We ran r2SCAN on a neutral Cu vacancy (next to 3 Ag, 2 Au and 3 Sn) in Au4AgCu2Sn5 (P3m1) (36-atom cell) and found that its mean outward NN displacement Δr around the defect is -0.104 Å and its max. displacement of host atoms is 0.159 Å.
When the (100) surface plane of AgInGeO4 (I-4) (13.5 Å thick layer) is calculated with r2SCAN, the ionization energy is 7.33 eV.
We ran PBEsol+D3(BJ) on neutral Se on the Te site (site 1 of 2) in In3GaTe2Se2 (R3m) (supercell size: 32 atoms, reference: pure elements) (remark: doubtful: it includes the strain energy of another functional's geometry) and found that its formation enthalpy is -0.42 eV.
When the (100) surface plane of CaCuSn (P4/nmm) (11.1 Å thick layer) is calculated with SOGGA, the mean density of states in a window of roughly ±0.2 eV centred on EF is 0.389 states/eV per atom.